ThCu2In in P63/mmc; DFT (r2SCAN); volume per atom 19.9 Å³/atom